Simulation summary

Task: estimate the HSE06 + spin-orbit coupling result for holes in In7AlP8 (F-43m).
Answer: S (600 K, doping 1e+18 cm⁻³) 632 μV K⁻¹, S (600 K, doping 1e+19 cm⁻³) 435 μV K⁻¹, S (600 K, doping 1e+20 cm⁻³) 245 μV K⁻¹ and S (600 K, doping 1e+21 cm⁻³) 89 μV K⁻¹

Q: What does r²SCAN + spin-orbit coupling give for hole-type charge carriers in triclinic CuGaCOCl4 (P-1) (remark: The holes are so heavy that they may hop rather than move in bands, which the calculation assumes)?
A: The S (600 K, doping 1e+18 cm⁻³) is 806 μV K⁻¹, the S (600 K, doping 1e+19 cm⁻³) is 608 μV K⁻¹, the S (600 K, doping 1e+20 cm⁻³) is 409 μV K⁻¹ and the S (600 K, doping 1e+21 cm⁻³) is 209 μV K⁻¹.